First-principles data

compound; system; functional; remark; result
gas-phase reaction Al(vinyl)Cl2 → AlCl2 + vinyl; -; a collision-limit estimate on r2SCAN-D4//PBE0-D3(BJ); not checked against measurements; "log10 of an upper bound on the high-pressure rate constant in s⁻¹ (200 °C) -20.1; log10 of an upper bound on the high-pressure rate constant in s⁻¹ (300 °C) -13.3; log10 of an upper bound on the high-pressure rate constant in s⁻¹ (400 °C) -8.6"
gas-phase reaction AlMeCl2(AsH3) → AlMeCl2 + AsH3; -; a collision-limit estimate on r2SCAN-D4//PBE0-D3(BJ); "not checked against measurements; at the collision or kT/h limit"; log10 of an upper bound on the high-pressure rate constant in s⁻¹ (400 °C) 13.1
gas-phase reaction GaCl2(OtBu) → GaCl(OtBu) + Cl; -; a collision-limit estimate on ωB97M-V//PBE0-D3(BJ); not checked against measurements; "log10 of an upper bound on the high-pressure rate constant in s⁻¹ (200 °C) -27.9; log10 of an upper bound on the high-pressure rate constant in s⁻¹ (300 °C) -20.1; log10 of an upper bound on the high-pressure rate constant in s⁻¹ (400 °C) -14.6"
gas-phase reaction SiMe(NMe2)3 → Si(NMe2)3 + Me; -; a collision-limit estimate on PBE0-D3(BJ); not checked against measurements; "log10 of an upper bound on the high-pressure rate constant in s⁻¹ (200 °C) -21.7; log10 of an upper bound on the high-pressure rate constant in s⁻¹ (300 °C) -14.6; log10 of an upper bound on the high-pressure rate constant in s⁻¹ (400 °C) -9.6"
gas-phase reaction Cu(hfac)(SMe2) → Cu(hfac) + Me2S; hfac: hexafluoroacetylacetonato; a collision-limit estimate on PBE0-D3(BJ); not checked against measurements; "log10 of an upper bound on the high-pressure rate constant in s⁻¹ (200 °C) 1.5; log10 of an upper bound on the high-pressure rate constant in s⁻¹ (300 °C) 4.4; log10 of an upper bound on the high-pressure rate constant in s⁻¹ (400 °C) 6.4"
gas-phase reaction Zr(NMe2)4(NH3) → Zr(NMe2)4 + NH3; -; a collision-limit estimate on PBE0-D3(BJ); not checked against measurements; log10 of an upper bound on the high-pressure rate constant in s⁻¹ (200 °C) 12.9
gas-phase reaction AuMe(SMe2) → AuMe + Me2S; -; a collision-limit estimate on CCSD(T)//PBE0-D3(BJ); not checked against measurements; "log10 of an upper bound on the high-pressure rate constant in s⁻¹ (200 °C) 3.1; log10 of an upper bound on the high-pressure rate constant in s⁻¹ (300 °C) 5.5; log10 of an upper bound on the high-pressure rate constant in s⁻¹ (400 °C) 7.2"
the gas-phase reaction TiCp(NMe2)3 → Ti(NMe2)3 + Cp; -; a collision-limit estimate on CCSD(T)//PBE0-D3(BJ); not checked against measurements; "log10 of an upper bound on the high-pressure rate constant in s⁻¹ (200 °C) -19.2; log10 of an upper bound on the high-pressure rate constant in s⁻¹ (300 °C) -12.3; log10 of an upper bound on the high-pressure rate constant in s⁻¹ (400 °C) -7.4"
gas-phase reaction AlF3(py) → AlF3 + pyridine; py: pyridine; a collision-limit estimate on PBE0-D3(BJ); not checked against measurements; "log10 of an upper bound on the high-pressure rate constant in s⁻¹ (200 °C) -2.1; log10 of an upper bound on the high-pressure rate constant in s⁻¹ (300 °C) 1.4; log10 of an upper bound on the high-pressure rate constant in s⁻¹ (400 °C) 3.8"
gas-phase reaction BMe2(CF3) → BMe(CF3) + Me; -; a collision-limit estimate on CCSD(T)//PBE0-D3(BJ); not checked against measurements; "log10 of an upper bound on the high-pressure rate constant in s⁻¹ (200 °C) -31.0; log10 of an upper bound on the high-pressure rate constant in s⁻¹ (300 °C) -22.3; log10 of an upper bound on the high-pressure rate constant in s⁻¹ (400 °C) -16.3"
gas-phase reaction Rh(C5Me5)(chd) → Rh(chd) + C5Me5; chd: 1,3-cyclohexadiene; a collision-limit estimate on CCSD(T)//PBE0-D3(BJ); "not checked against measurements; a structure keeps a stray imaginary mode"; "log10 of an upper bound on the high-pressure rate constant in s⁻¹ (200 °C) -30.5; log10 of an upper bound on the high-pressure rate constant in s⁻¹ (300 °C) -21.4; log10 of an upper bound on the high-pressure rate constant in s⁻¹ (400 °C) -15.1"
gas-phase reaction GeH3(NEtMe) → GeH3 + NEtMe; -; a collision-limit estimate on PBE0-D3(BJ); not checked against measurements; "log10 of an upper bound on the high-pressure rate constant in s⁻¹ (200 °C) -11.9; log10 of an upper bound on the high-pressure rate constant in s⁻¹ (300 °C) -6.6; log10 of an upper bound on the high-pressure rate constant in s⁻¹ (400 °C) -2.9"
gas-phase reaction GaMe2(CH2SiMe3) → GaMe2 + CH2SiMe3; -; a collision-limit estimate on ωB97M(2)//PBE0-D3(BJ); not checked against measurements; "log10 of an upper bound on the high-pressure rate constant in s⁻¹ (200 °C) -16.8; log10 of an upper bound on the high-pressure rate constant in s⁻¹ (300 °C) -10.4; log10 of an upper bound on the high-pressure rate constant in s⁻¹ (400 °C) -6.0"
gas-phase reaction WCl4(NMe2)2 → WCl4(NMe2) + NMe2; -; a collision-limit estimate on ωB97M-V//PBE0-D3(BJ); "not checked against measurements; unsure, as CCSD(T) disagrees"; "log10 of an upper bound on the high-pressure rate constant in s⁻¹ (200 °C) 0.3; log10 of an upper bound on the high-pressure rate constant in s⁻¹ (300 °C) 3.8; log10 of an upper bound on the high-pressure rate constant in s⁻¹ (400 °C) 6.2"
gas-phase reaction Co(vtms)(CO)2(NO) → Co(CO)2(NO) + SiMe3(vinyl); vtms: vinyltrimethylsilane; a collision-limit estimate on PBE0-D3(BJ); "not checked against measurements; the functionals disagree widely"; "log10 of an upper bound on the high-pressure rate constant in s⁻¹ (200 °C) 7.7; log10 of an upper bound on the high-pressure rate constant in s⁻¹ (300 °C) 9.9; log10 of an upper bound on the high-pressure rate constant in s⁻¹ (400 °C) 11.5"
gas-phase reaction SiHBr3 → SiHBr2 + Br; -; a collision-limit estimate on ωB97M-V//PBE0-D3(BJ); not checked against measurements; "log10 of an upper bound on the high-pressure rate constant in s⁻¹ (200 °C) -23.8; log10 of an upper bound on the high-pressure rate constant in s⁻¹ (300 °C) -16.7; log10 of an upper bound on the high-pressure rate constant in s⁻¹ (400 °C) -11.6"
gas-phase reaction ZnCl2(NH2Me) → ZnCl2 + MeNH2; -; a collision-limit estimate on PBE0-D3(BJ); not checked against measurements; "log10 of an upper bound on the high-pressure rate constant in s⁻¹ (200 °C) 5.9; log10 of an upper bound on the high-pressure rate constant in s⁻¹ (300 °C) 7.7; log10 of an upper bound on the high-pressure rate constant in s⁻¹ (400 °C) 9.0"
gas-phase reaction CoCp(cod) → CoCp + cod; cod: 1,5-cyclooctadiene; a collision-limit estimate on ωB97M-V//PBE0-D3(BJ); "not checked against measurements; unsure, as CCSD(T) disagrees"; "log10 of an upper bound on the high-pressure rate constant in s⁻¹ (200 °C) -4.7; log10 of an upper bound on the high-pressure rate constant in s⁻¹ (300 °C) -0.4; log10 of an upper bound on the high-pressure rate constant in s⁻¹ (400 °C) 2.7"
the gas-phase reaction YCl2(NEt2) → YCl2 + NEt2; -; a collision-limit estimate on PBE0-D3(BJ); not checked against measurements; "log10 of an upper bound on the high-pressure rate constant in s⁻¹ (200 °C) -20.2; log10 of an upper bound on the high-pressure rate constant in s⁻¹ (300 °C) -13.3; log10 of an upper bound on the high-pressure rate constant in s⁻¹ (400 °C) -8.5"
gas-phase reaction Hf(NEt2)(OMe)3 → Hf(OMe)3 + NEt2; -; a collision-limit estimate on ωB97M-V//PBE0-D3(BJ); not checked against measurements; "log10 of an upper bound on the high-pressure rate constant in s⁻¹ (200 °C) -20.0; log10 of an upper bound on the high-pressure rate constant in s⁻¹ (300 °C) -12.7; log10 of an upper bound on the high-pressure rate constant in s⁻¹ (400 °C) -7.7"
gas-phase reaction Ru(CO)4(OH2) → Ru(CO)4 + H2O; -; a collision-limit estimate on ωB97M-V//PBE0-D3(BJ); "not checked against measurements; at the collision or kT/h limit"; "log10 of an upper bound on the high-pressure rate constant in s⁻¹ (200 °C) 13.0; log10 of an upper bound on the high-pressure rate constant in s⁻¹ (300 °C) 13.1"
the gas-phase reaction GeBr3 → GeBr2 + Br; -; a collision-limit estimate on ωB97M(2)//PBE0-D3(BJ); not checked against measurements; "log10 of an upper bound on the high-pressure rate constant in s⁻¹ (200 °C) 1.0; log10 of an upper bound on the high-pressure rate constant in s⁻¹ (300 °C) 3.6; log10 of an upper bound on the high-pressure rate constant in s⁻¹ (400 °C) 5.5"
the gas-phase reaction ReCl2 → ReCl + Cl; -; a collision-limit estimate on ωB97M-V//PBE0-D3(BJ); "not checked against measurements; a ground state's spin is unsure"; "log10 of an upper bound on the high-pressure rate constant in s⁻¹ (200 °C) -32.0; log10 of an upper bound on the high-pressure rate constant in s⁻¹ (300 °C) -23.5; log10 of an upper bound on the high-pressure rate constant in s⁻¹ (400 °C) -17.5"
gas-phase reaction SrH2 → SrH + H; -; a collision-limit estimate on r2SCAN-D4//PBE0-D3(BJ); not checked against measurements; "log10 of an upper bound on the high-pressure rate constant in s⁻¹ (200 °C) -10.1; log10 of an upper bound on the high-pressure rate constant in s⁻¹ (300 °C) -5.6; log10 of an upper bound on the high-pressure rate constant in s⁻¹ (400 °C) -2.5"